DFT results

* ordered Mg0.75Zn0.25Cu2 (space group No. 160): r2SCAN colour CIELAB (L*) 89, colour CIELAB (a*) -1, colour CIELAB (b*) 9, colour CIELAB (C*) 9
* ScRbHBP2O9 (space group No. 2): r2SCAN bulk modulus 60 GPa